gaseous TiCl3(Me-amd)⁻ (doublet, anion of: trichloro(N,N'-dimethylacetamidinato)titanium) was studied in ωB97X-D3(BJ), where its highest Hirshfeld spin population among the chlorine atoms equals 0.04 and its Hirshfeld spin population on the N,N'-dimethylacetamidinato ligand equals 0.04.
Within ωB97X-D3(BJ), gaseous MoCl5(thf)⁻ (triplet, anion of: pentachloro(tetrahydrofuran)molybdenum) is found to have a highest Hirshfeld spin population among the chlorine atoms of 0.10 and a Hirshfeld spin population on the tetrahydrofuran ligand of 0.03.
gaseous VCl3(NiPr2) (name: trichloro(diisopropylamido)vanadium) was studied in ωB97X-D3(BJ), where its highest Hirshfeld spin population among the chlorine atoms equals 0.03 and its Hirshfeld α−β spin population on the diisopropylamido ligand equals -0.14.
gaseous NbCl5(NMe3)⁻ (doublet, anion of: pentachloro(trimethylamine)niobium) was studied in ωB97X-D3(BJ), where its highest Hirshfeld spin population among the chlorine atoms equals 0.06 and its Hirshfeld (stockholder) spin population on the trimethylamine ligand equals 0.02.